Computed values

Compound; System; Method; Remark; ω_harm of the guest (highest mode, fixed host) [cm-1]; Rigid-host harmonic frequency ω of guest mode 2 (in descending order of frequency) [cm-1]; 3rd highest harmonic frequency of the guest (host atoms fixed) [cm-1]; Rigid-host harmonic frequency ω of guest mode 4 (in descending order of frequency) [cm-1]; Rigid-host harmonic frequency ω of guest mode 5 (in descending order of frequency) [cm-1]
densified form of amorphous SiO2; one NO molecule, TS geometry at one supercell's bottleneck, ringed by 7 Si and 7 O atoms and centred 1.9 Å from the nearest atom of the empty host, with a closest N–O contact of 2.23 Å; r2SCAN+rVV10; "the glass is a bond-switching model; the search can miss sites where the gas takes an electron or reacts; a lower path may be missing"; 1940; 370; 310; 280; 200